| Compound | System | Functional | Remark | Result |
|---|---|---|---|---|
| CH3OH(ads) → CH2OH(ads) + H(ads) on acetylacetonate-covered Rh(211) (1.7 ligands/nm²) | 1.78 nm² cell, acac: acetylacetonate | rev-vdW-DF2 | this method missed its lab check on clean surfaces' barriers; the barrier may be too high, as the path starts above the reactants' lowest state; the clean surface's cell may differ in width | ΔΔE_TS (covered − clean, each vs. gas phase) 0.04 eV |
| a shorted capacitor of polar (Pca21) ZrO2 (111) between Ru(0001) electrodes | 6 cation planes thick, hcp Ru strained to fit the film, abrupt single-domain model, polarization counted from cubic fluorite, polarized from bottom to top, with one O vacancy just under cation plane 2 from the bottom (by its place in the cubic fluorite), on a site that is fourfold in the bulk, one per 46 Å², neutral cell | r²SCAN+rVV10 | not checked against measurements; the defect may be spread over several sites | defect-induced change in total Bader electron population of the bottom electrode's host atoms 1.00; defect-induced Bader electron gain of the top electrode's own atoms -0.07 |